Calculations on the C49 ZrSi2(010)/tetragonal Nb5Si3(100) interface with r2SCAN+rVV10 yield a work of separation (WoS) of 4.13 J/m2, a shortest nearest-neighbor distance across the interface of 2.57 Å and a contact potential difference Φ(film) − Φ(substrate) of 0.490 eV. With r2SCAN+rVV10, we obtain for F-43m GaAs(110) on Fm-3m CrN(100) a work of separation (WoS) of 0.720 J/m2, a shortest nearest-neighbor distance across the interface of 2.54 Å and an interface dipole of 0.543 eV. With r2SCAN+rVV10, we obtain for the cubic HfC(100)/orthorhombic BaTiO3(100) interface (remark: this method failed a lab check: work of separation) a work of separation (WoS) of 1.42 J/m2. With r2SCAN+rVV10, we obtain for the orthorhombic Mg2SiO4(100)/zircon-type HfSiO4(110) interface a work of separation (WoS) of 0.710 J/m2, a shortest nearest-neighbor distance across the interface of 1.98 Å and an interface dipole of -0.165 eV. Calculations on I41/amd ZrSiO4(100) on I-42d CuInSe2(101) with r2SCAN+rVV10 yield a work of separation (WoS) of 0.335 J/m2, a shortest nearest-neighbor distance across the interface of 2.20 Å and an interface dipole of -0.00766 eV. With r2SCAN+rVV10, we obtain for the tetragonal Mo3B2(100)/hexagonal Ta2GaC(0001) interface a work of separation (WoS) of 5.38 J/m2, a shortest nearest-neighbor distance across the interface of 2.14 Å and a contact potential difference Φ(film) − Φ(substrate) of -0.445 eV. Calculations on BL TaNi2Se3 with r2SCAN+rVV10 (remark: this method failed a lab check: work of separation) yield a reversible work of separation per unit interface area of 0.346 J/m2. With r2SCAN+rVV10, we obtain for the cubic ZrN(100)/cubic Tl2PtCl6(100) interface (remark: this method failed a lab check: work of separation) a work of separation (WoS) of 0.840 J/m2. With r2SCAN+rVV10, we obtain for the cubic MgSe(100)/tetragonal CaMoO4(001) interface a work of separation (WoS) of 0.914 J/m2, a shortest nearest-neighbor distance across the interface of 2.13 Å and an interface dipole of 0.499 eV. Calculations on the cubic Ge(111)/trigonal HfS2(0001) interface with r2SCAN+rVV10 yield a work of separation (WoS) of 0.508 J/m2, a shortest nearest-neighbor distance across the interface of 2.47 Å and an interface dipole of -0.788 eV. With r2SCAN+rVV10, we obtain for the tetragonal TaMoN(001)/cubic ScAl3(100) interface a work of separation (WoS) of 1.80 J/m2, a shortest nearest-neighbor distance across the interface of 2.23 Å and a contact potential difference Φ(film) − Φ(substrate) of -1.06 eV. Calculations on the bcc Nb(110)/orthorhombic PdGe(111) interface with r2SCAN+rVV10 yield a work of separation (WoS) of 3.89 J/m2, a shortest nearest-neighbor distance across the interface of 2.60 Å and a contact potential difference Φ(film) − Φ(substrate) of -0.0627 eV. With r2SCAN+rVV10, we obtain for the cubic PbTiO3(100)/cubic Si(100) interface, coincidence cell 3 a work of separation (WoS) of 3.54 J/m2 and a shortest nearest-neighbor distance across the interface of 1.67 Å. Calculations on Pnna GeAsSe(001) on F-43m LiZnN(110) with r2SCAN+rVV10 yield a work of separation (WoS) of 0.392 J/m2, a shortest nearest-neighbor distance across the interface of 2.61 Å and an interface dipole of 0.220 eV. Calculations on the B2 ErMg(110)/AlB2-type YSi2(10-10) interface, coincidence cell 4 with r2SCAN+rVV10 yield a work of separation (WoS) of 2.33 J/m2, a shortest nearest-neighbor distance across the interface of 2.59 Å and a contact potential difference Φ(film) − Φ(substrate) of -0.743 eV. With r2SCAN+rVV10, we obtain for W(110) on La-ended La2SiO5(010) (X1 oxyorthosilicate structure) (remark: this method failed a lab check: a work of adhesion's change between two substrates) an interfacial cleavage energy of 1.33 J/m2, a Wad (capped at 2γ_metal) of 1.33 J/m2 and an equilibrium contact angle of 131 °. With r2SCAN+rVV10, we obtain for the Au(001)–SrF2(110) interface (remark: this method failed a lab check: a work of adhesion's change between two substrates) an interfacial cleavage energy of 0.500 J/m2, a Wad (capped at 2γ_metal) of 0.499 J/m2 and an equilibrium contact angle of 130 °. With r2SCAN+rVV10, we obtain for bilayer GaSe (remark: this method failed a lab check: work of separation) a reversible work of separation per unit interface area of 0.238 J/m2. With r2SCAN+rVV10, we obtain for F-43m CdTe(100) on I4/mcm BaTe2(112) a work of separation (WoS) of 0.540 J/m2, a shortest nearest-neighbor distance across the interface of 2.80 Å and an interface dipole of 0.807 eV. Calculations on the tetragonal WSi2(001)/tetragonal WO3(001) interface with r2SCAN+rVV10 (remark: this method failed a lab check: work of separation) yield a work of separation (WoS) of 1.14 J/m2. Calculations on the rhombohedral RbTmS2(10-11)/tetragonal SnO2(100) interface with r2SCAN+rVV10 yield a work of separation (WoS) of 0.668 J/m2, a shortest nearest-neighbor distance across the interface of 2.27 Å and an interface dipole of -2.28 eV. With r2SCAN+rVV10, we obtain for the rhombohedral Ni3S2(10-11)/rhombohedral PdCoO2(01-15) interface a work of separation (WoS) of 1.78 J/m2, a shortest nearest-neighbor distance across the interface of 2.12 Å and a contact potential difference Φ(film) − Φ(substrate) of 0.392 eV. Calculations on the cubic AgCl(100)/cubic InAs(100) interface with r2SCAN+rVV10 yield a work of separation (WoS) of 0.785 J/m2, a shortest nearest-neighbor distance across the interface of 2.51 Å and an interface dipole of 0.235 eV. With r2SCAN+rVV10, we obtain for F-43m NbRuSb(110) on F-43m GaSb(110) a work of separation (WoS) of 2.28 J/m2, a shortest nearest-neighbor distance across the interface of 2.63 Å and an interface dipole of 0.0914 eV.